We ran r²SCAN on monoclinic AsSe$_{5}$Ti$_{4}$ in C2/m and found that its electric field gradient V$_{zz}$ at As is 1.14 ×10²¹ V/m², its η of the EFG at As is 0.15, its modulus of the arsenic nuclear quadrupole coupling e²Qq/h is 8.61 MHz and its highest zero-field quadrupole resonance frequency of the As nuclei is 4.32 MHz.
When monoclinic Bi$_{2}$I$_{2}$SeTe in Pm is calculated with r2SCAN+rVV10, the valence-band hole effective mass at an angle of 5° to c is 1.1 m0, the hole eff. mass (b direction) is 1.3 m0 and the valence-band hole effective mass at an angle of 5° to the reciprocal axis a* is 2.2 m0.
We ran r2SCAN+rVV10 on monoclinic ordered Zr$_{0.5}$Ti$_{0.5}$S$_{3}$ in Pm and found that its shear elastic modulus is 26.4 GPa, its Young's modulus of elasticity is 65.8 GPa, its Poisson's ratio σ is 0.25, its density is 3.48 g/cm^3, its K is 38.3 GPa and its universal anisotropy index A^U is 2.5.
We ran r2SCAN+rVV10 on monoclinic CoPt$_{3}$Te$_{8}$ in C2/m and found that its plasma energy ħω_p is 3.44 eV, its root mean square (RMS) electron velocity on the Fermi surface is 7.83 ×10⁵ m/s, its ρλ is 35.4 ×10⁻¹⁶ Ω m², its minimum unscreened plasma frequency is 2.93 eV, its plasma frequency along the direction where it is highest is 3.69 eV and its product of bulk resistivity and mean free path (ρ$_{0λ}$) along the optimal axis is 31.9 ×10⁻¹⁶ Ω m².
We ran r2SCAN+rVV10 on monoclinic Se$_{5}$Tl$_{5}$U in C2/m and found that its mean Tl Bader volume is 33.3 Å^3, its mean U Bader volume is 20.5 Å^3 and its mean Se Bader volume is 32.1 Å^3.
When monoclinic AgFeLaMgO$_{6}$ in Pc is calculated with r2SCAN+U shifted to the HSE06 gap, the n(589 nm) at 53° from c is 3.07, the index of refraction at 589 nm along a principal axis tilted 22° from a is 3.91 and the RI at 589 nm (along b) is 4.41.
We ran r2SCAN+rVV10 shifted to the HSE06 gap on CsHgScBr6 in P312 and found that its absorption threshold for vertical transitions at α = 1 μm⁻¹ is 3.34 eV, its calculated excess of the optical onset over the energy gap is 0.07 eV, its absorption threshold for vertical transitions at α = 10 μm⁻¹ is 3.93 eV, its α$_{dir}$(589 nm) is 0.00 per μm and its limiting efficiency of a 0.5-micrometre-thick solar cell based on the direct absorption spectrum is 2.0 %.
When orthorhombic Pd$_{6}$Zn$_{5}$ in Immm is calculated with r²SCAN, the product of resistivity and electron mean free path along the least favourable axis is 17.8 ×10⁻¹⁶ Ω m².
We ran r²SCAN on monoclinic As$_{4}$Hf$_{2}$NiPd$_{3}$Ti in Pm and found that its atomic volume is 16.9 Å^3/atom.
When rhombohedral Al$_{2}$Zn$_{13}$ in R-3m is calculated with r²SCAN, the shortest Zn–Zn distance is 2.47 Å and the closest Zn–Al contact distance is 2.61 Å.
We ran r²SCAN on tetragonal HfNb$_{2}$Ta in P4/mmm and found that its average Bader charge of Hf is 0.65 e, its average Bader charge of Ta is -0.17 e and its average Bader charge of Nb is -0.24 e.
When orthorhombic IrMg$_{2}$O$_{8}$Pt in Cmmm is calculated with HSE06, the calculated minimum direct band gap is 0.35 eV.
When tetragonal Cu$_{2}$Sc$_{3}$Ti in P4mm is calculated with r²SCAN, the electric field gradient V$_{zz}$ at Ti is 1.16 ×10²¹ V/m², the η of the EFG at Ti is 0.00, the modulus of the titanium nuclear quadrupole coupling e²Qq/h is 6.94 MHz and the highest zero-field quadrupole resonance frequency of the Ti nuclei is 1.49 MHz.
We ran r²SCAN on rhombohedral Cr$_{3}$PdS$_{6}$ in R-3 and found that its plasma energy ħω_p is 1.43 eV, its root mean square (RMS) electron velocity on the Fermi surface is 1.95 ×10⁵ m/s, its ρλ is 54.2 ×10⁻¹⁶ Ω m², its minimum unscreened plasma frequency is 1.38 eV, its plasma frequency along the direction where it is highest is 1.54 eV and its product of bulk resistivity and mean free path (ρ$_{0λ}$) along the optimal axis is 50.0 ×10⁻¹⁶ Ω m².
When tetragonal Pt$_{2}$S$_{4}$Sb in I4$_{1}$/a is calculated with HSE06, the calculated fundamental gap including spin–orbit effects is 0.00 eV.
When monoclinic C$_{9}$H$_{16}$O$_{3}$ in P2$_{1}$ is calculated with r2SCAN+rVV10, the atomic volume is 8.0 Å^3/atom.
We ran r²SCAN on rhombohedral Co$_{7}$La$_{3}$Pt$_{2}$ in R-3m and found that its plasma energy ħω_p is 1.53 eV, its root mean square (RMS) electron velocity on the Fermi surface is 2.21 ×10⁵ m/s, its ρλ is 49.2 ×10⁻¹⁶ Ω m², its minimum unscreened plasma frequency is 0.77 eV, its plasma frequency along the direction where it is highest is 1.79 eV and its product of bulk resistivity and mean free path (ρ$_{0λ}$) along the optimal axis is 36.3 ×10⁻¹⁶ Ω m².
When monoclinic Ca$_{2}$P$_{2}$Zn in P2$_{1}$/c is calculated with HSE06, the calculated bandgap energy is 1.94 eV.
When triclinic F$_{7}$Mn$_{6}$O$_{5}$ in P1 is calculated with r2SCAN+U, the largest sphere-integrated spin magnetisation is 4.00 μ_B.
We ran r2SCAN+U on monoclinic Nb$_{2}$O$_{6}$U in C2/m and found that its hole eff. mass (b direction) is 2.6 m0 and its m$_{h}$ at 5° to [100] is 8.9 m0.
We ran r²SCAN on monoclinic AgCa$_{4}$Ni in C2/c and found that its PDOS(E$_{F}$) of calcium 3d orbitals per eV per atom of Ca is 0.43, its PDOS(E$_{F}$) of nickel 3d orbitals per eV per atom of Ni is 0.25 and its PDOS(E$_{F}$) of silver 4d orbitals per eV per atom of Ag is 0.023.
We ran r²SCAN on trigonal F$_{6}$Hg$_{3}$Ru in P-31m and found that its plasma energy ħω_p is 4.23 eV, its root mean square (RMS) electron velocity on the Fermi surface is 7.60 ×10⁵ m/s, its ρλ is 25.7 ×10⁻¹⁶ Ω m², its minimum unscreened plasma frequency is 0.11 eV, its plasma frequency along the direction where it is highest is 5.18 eV and its product of bulk resistivity and mean free path (ρ$_{0λ}$) along the optimal axis is 17.1 ×10⁻¹⁶ Ω m².
We ran r²SCAN on orthorhombic Ga$_{2}$RhSc in Cmcm and found that its electric field gradient V$_{zz}$ at Sc is -2.99 ×10²¹ V/m², its η of the EFG at Sc is 0.71, its modulus of the scandium nuclear quadrupole coupling e²Qq/h is 15.9 MHz, its highest zero-field quadrupole resonance frequency of the Sc nuclei is 3.23 MHz, its electric field gradient V$_{zz}$ at Rh is 4.00 ×10²¹ V/m² and its η of the EFG at Rh is 0.96.
When NpMoO4 in Cmmm is calculated with r2SCAN+U, the electric field gradient V$_{zz}$ at Mo is 7.42 ×10²¹ V/m², the η of the EFG at Mo is 0.93, the modulus of the molybdenum nuclear quadrupole coupling e²Qq/h is 3.95 MHz and the highest zero-field quadrupole resonance frequency of the Mo nuclei is 1.06 MHz.
We ran r2SCAN+rVV10 on C4HBr2NO2 in P21/c and found that its elastic stiffness C44 is 6.4 GPa, its elastic stiffness C55 is 13.9 GPa, its elastic stiffness C66 is 9.6 GPa, its elastic stiffness C15 is 7.6 GPa, its elastic stiffness C25 is 9.8 GPa and its elastic stiffness C35 is 2.0 GPa.
When rhombohedral AlSc$_{2}$Zn$_{16}$ in R3m is calculated with r²SCAN, the wavelength of the reflectance dip is 620 nm and the R$_{min}$ at the reflectivity dip is 59 %.
We ran r²SCAN on tetragonal AgCuZn$_{2}$ in P4/mmm and found that its electric field gradient V$_{zz}$ at Zn is 0.22 ×10²¹ V/m², its η of the EFG at Zn is 0.00, its modulus of the zinc nuclear quadrupole coupling e²Qq/h is 0.659 MHz and its highest zero-field quadrupole resonance frequency of the Zn nuclei is 0.198 MHz.
When orthorhombic Ga$_{5}$Ir$_{6}$Mg in Cmmm is calculated with r²SCAN, the reflectance at a wavelength of 450 nm is 45 %, the reflectance at a wavelength of 550 nm is 46 %, the reflectance at a wavelength of 633 nm is 48 % and the reflectance at a wavelength of 650 nm is 49 %.
When Sc5Pd9Si7 in P-6 is calculated with r²SCAN (remark: metallic, and in good metals electrons carry most of the heat), the B/G ratio is 2.21, the v$_{l}$ is 5.93 km/s, the transverse sound velocity is 3.15 km/s, the Debye sound velocity v$_{D}$ is 3.52 km/s, the Debye temp. is 417 K and the minimum lattice thermal conductivity is 1.1 W m-1 K-1.
We ran r2SCAN+rVV10 on Y3BBi in Cmmm and found that its net spin magnetic moment including spin–orbit interaction is 0.61 μB per formula unit.
We ran r²SCAN on La3YN4 in Pm-3m and found that its average Bader charge of La is 1.81 e, its average Bader charge of Y is 1.97 e and its average Bader charge of N is -1.85 e.
We ran r²SCAN on monoclinic Ag$_{2}$F$_{6}$SrZn in P2$_{1}$/c and found that its ΔE(VB1–VB2) is 0.00 eV.